formula, space group, functional, remark, result
bismuth gold sulfide (BiAu₅S₄), "P1̄, no. 2", r2SCAN, -, heat of formation -0.1 eV/atom
iron diboride, "P6₃/mmc, no. 194", r2SCAN, -, average partial charge on iron by Bader partitioning 0.40 e; average partial charge on boron by Bader partitioning -0.20 e
barium lanthanum cobalt phosphide (BaLaCo₄P₄), "P4/mmm, no. 123", r2SCAN, -, size of the La NMR quadrupolar coupling C_Q 13.3 MHz; highest-frequency La NQR line 2.85 MHz; principal component of the electric field gradient at the cobalt site -1.38 ×10²¹ V/m²; EFG asymmetry (Co) 0.20; size of the Co NMR quadrupolar coupling C_Q 14.1 MHz; highest-frequency Co NQR line 3.00 MHz
Ba-Sc-Ni compound BaSc₂Ni₉, "R3̄m, no. 166", r2SCAN, "metallic, and in good metals electrons carry most of the heat", "Pugh's ductility index (B/G) 2.64; longitudinal acoustic velocity 5.16 km/s; S-wave velocity V_S 2.59 km/s; mean sound velocity v_m 2.90 km/s; Debye temp. 359 K; κ_L,min 0.99 W/(m K)"
Nb-Mo-Ni compound NbMoNi₆, "Pmm2, no. 25", r2SCAN, -, closest Ni–Ni contact distance 2.45 Å; nearest-neighbour bond length d(Mo–Ni) 2.51 Å; nearest-neighbour bond length d(Nb–Ni) 2.51 Å
Ba-In-Al compound Ba₃In₃Al, "C2/m, no. 12", r2SCAN, -, Ba 5p orbital occupancy per atom 6.0; mean energy of the filled barium 5p states measured from the Fermi level -14.10 eV; In 5s orbital occupancy per atom 1.4; mean energy of the filled indium 5s states measured from the Fermi level -5.09 eV; In 5p orbital occupancy per atom 2.7; mean energy of the filled indium 5p states measured from the Fermi level -1.44 eV
ordered PdGa₀.₂₅Al₀.₇₅, "R3̄m, no. 166", r2SCAN, -, 450 nm reflectance 30 %; 550 nm reflectance 33 %; 633 nm reflectance 84 %; 650 nm reflectance 88 %
C₄H₈Cl₃MoO₂, "P1̄, no. 2", r2SCAN+rVV10, -, average partial charge on molybdenum by Bader partitioning 2.27 e; average partial charge on hydrogen by Bader partitioning 0.06 e; average partial charge on carbon by Bader partitioning 0.19 e; average partial charge on oxygen by Bader partitioning -0.91 e; average partial charge on chlorine by Bader partitioning -0.55 e
protactinium neptunium oxide (PaNpO₄), "P4/mmm, no. 123", HSE06, -, computed lowest direct bandgap 0.52 eV
silver indium hafnium telluride (Ag₃InHfTe₄), "P4̄3m, no. 215", r2SCAN+rVV10, elastically unstable, D_calc 6.13 g/cc
B₂C₄Pa₃, "Immm, no. 71", r2SCAN, -, "colour parameter L* 72; CIELAB a* (+ red, − green) 2; b* coordinate in CIELAB colour space 2; C* (CIELAB color) 3"
lithium cerium tin chloride (LiCeSnCl₆), "P3̄1c, no. 163", HSE06, -, largest unsigned sphere-projected magnetic moment among cerium sites 0.98 Bohr magnetons
Sr2Pd3AlSn4, P-4m2, r2SCAN, -, Sn 5p orbital occupancy per atom 3.0; mean energy of the filled tin 5p states measured from the Fermi level -2.80 eV
Sr-Ca-Cd-Bi compound SrCaCdBi₂, "Cmc2₁, no. 36", r2SCAN+rVV10, -, "hole effective mass along the b axis 0.065 m_0; a-axis hole effective mass 0.56 m_0; m*_h,∥c 1.3 m_0"
As₂Ca₆NO, "P4/mmm, no. 123", r2SCAN, -, Im ε_inter at ħω = 0.5 eV 18; Im ε_inter at ħω = 0.75 eV 5.6; Im ε_inter at ħω = 1 eV 4.6; Im ε_inter at ħω = 1.25 eV 3.5; Im ε_inter at ħω = 1.5 eV 1.7; Im ε_inter at ħω = 2 eV 0.24
OS₃Zr₂, "C2/m, no. 12", r2SCAN with spin–orbit coupling, -, valence-band spin splitting 0.00 meV; valence-band spin-splitting strength α_v 0.00 eV Å; spin splitting Δ_CB 0.00 meV; linear spin-splitting coefficient of the conduction band 0.00 eV Å